Simulation summary

copper (Fm3̄m), Fe solute substituting for Cu at the edge dislocation with Burgers vector 1/2⟨110⟩, slip vector 1/2⟨110⟩ on (111), line sense along ⟨112⟩, one defect per 8.7 Å of dislocation length by GGA-PBEsol → distance from Fe to its nearest atom (at the core) 2.49 Å, Löwdin charge of Fe (at the core) 0.15 e, Hirshfeld moment of Fe (at the core) 2.63 μB, distance of its best site from the core's centre 5.2 Å, excess Voronoi volume of its best site in the clean core 3.7 %